First-principles data

PO(OMe)3 adsorbed on α-cristobalite SiO2(101) with 4.9 single silanols per nm², undissociated, 0.61 molecules/nm² by rev-vdW-DF2//r2SCAN+rVV10 (remark: the same calculation in r2SCAN+rVV10 missed its lab check) -> adsorption energy (negative if bound) -0.96 eV
C2H4 adsorbed on I-precovered Ir(111) with 3.9 I atoms per nm², A = 1.03 nm² by RPBE//rev-vdW-DF2 (remark: the same calculation in rev-vdW-DF2 missed its lab check on clean surfaces) -> adsorption energy (negative if bound) -0.19 eV, change in adsorption energy from the clean surface (positive if weaker) 0.42 eV
WF6 adsorbed on chlorinated monoclinic HfO2(-111), with 2.3 terminal Cl and 6.9 bridging Cl per nm², coverage 0.76 per nm², intact by HSE06-D3//r2SCAN+rVV10 (remark: not checked against measurements) -> adsorption energy (negative if bound) -0.42 eV
CF2 adsorbed on the clean, buckled-dimer Si(100)-p(2×2) surface, undissociated, 0.85 molecules/nm² by RPA+rSE@PBEsol//r2SCAN+rVV10 (remark: not checked against measurements) -> adsorption energy (negative if bound) -2.21 eV
Ni(EtCp)2 adsorbed on Ni-terminated δ-Ni2Si(100) (axes b < a < c) by optB88-vdW//rev-vdW-DF2 (remark: the same calculation in rev-vdW-DF2 missed its lab check) -> adsorption energy (negative if bound) -2.10 eV, formation energy (against Ni(s), CH4(g) and H2(g)) 12.96 eV
SiH3CH3 adsorbed on Si-terminated tetragonal MoSi2(112) precovered with 14.5 F per nm², 1.24 nm² cell by rev-vdW-DF2 (remark: this method missed its lab check on clean surfaces; the surface itself rearranges; the layer has a lower arrangement that the search missed; may include a further rebuilding of the surface) -> adsorption energy (negative if bound) -0.26 eV, change in adsorption energy from the clean surface (positive if weaker) 0.05 eV
Al(C2H5)3 on Al/Ni-terminated NiAl(110) with 5.3 preadsorbed C2H5 per nm², A = 0.94 nm² by optB88-vdW//rev-vdW-DF2 (remark: the same calculation in rev-vdW-DF2 missed its lab check on clean surfaces; the layer rearranges into a lower form than its reference; an adsorbed state may be short-lived) -> adsorption energy (negative if bound) -0.88 eV
SiMe3F adsorbed on amorphous Al2O3 with 7.2 OH per nm², undissociated, 0.90 molecules/nm² by HSE06-D3//r2SCAN+rVV10 (remark: not checked against measurements; one small patch, and a learned potential made the glass; the surface is metastable, as it has a lower form) -> adsorption energy (negative if bound) -0.85 eV
Si0.5Ge0.5(100)-(2×1) with Cl-capped dimers (one Cl per dimer atom) and adsorbed NF3, undissociated, 0.82 molecules/nm² by ωB97M-V//r2SCAN+rVV10 (remark: not checked against measurements; one random arrangement of the alloy; at best metastable, as a reacted form is lower in r2SCAN+rVV10) -> adsorption energy (negative if bound) -0.16 eV
adsorbed CH3CH2CH3 on Si-terminated TaSi2(10-12) by RPBE//rev-vdW-DF2 (remark: the same calculation in rev-vdW-DF2 missed its lab check) -> adsorption energy (negative if bound) 0.15 eV, formation energy (against CH4(g) and H2(g)) 1.76 eV
CF2 adsorbed on the clean, buckled-dimer Ge(100)-p(2×2) surface, undissociated, 0.78 molecules/nm² by HSE06-D3//r2SCAN+rVV10 (remark: the same calculation in r2SCAN+rVV10 missed its lab check) -> adsorption energy (negative if bound) -1.69 eV
Ta(NMe2)5 adsorbed on hydroxylated anatase TiO2(001), with 4.7 terminal OH per nm², coverage 0.78 per nm², intact by rev-vdW-DF2//r2SCAN+rVV10 (remark: not checked against measurements; the gap nearly closes, so it's sensitive to the cell and method; the real surface's reconstruction is left out; at best metastable, as a reacted form is lower in r2SCAN+rVV10) -> adsorption energy (negative if bound) -0.74 eV